Simulation summary

Formula	Space group	Method	Remark	top zone-centre optical mode [cm⁻¹]
CsRbAuSb	P2_1/m	GGA-PBEsol	without LO-TO splitting	178